When an O atom (neighbours Zn at 1.95 Å (which has 4 O), Zn at 1.97 Å (4 O), In at 2.21 Å (4 O), In at 2.49 Å (5 O); 3.15 Å from the defect) at an O vacancy (charge +1; the missing O was bonded to 1 In and 2 Zn; nearest metals Zn at 1.7 Å, In at 1.9 Å, Zn at 2.3 Å, In at 3.3 Å and Zn at 3.3 Å) in InGaZnO4 quenched into the amorphous state at 270 K ps⁻¹ is calculated with HSE06 on r2SCAN geometries (remark: a learned potential made the glass; it may ionize in a larger cell; this form is never the stable one in HSE06), the l = 0 component of the spin population in the atom's PAW augmentation sphere is 0.010 electrons and the p component of the local spin magnetization in the PAW sphere is 0.082 electrons.